Calculated properties

Calculations on a Ge vacancy near the interface of GeO2 on Ge(001) (5.1 Å into the Ge from interface 1, at a site bonded to 4 Ge) with DFT-r2SCAN (remark: one site in one model; shallow levels aren't counted) yield a thermodynamically stable charge state with the Fermi level at the Ge valence band maximum of -1 e and an equilibrium charge state at E_F = E_C in Ge of -2 e.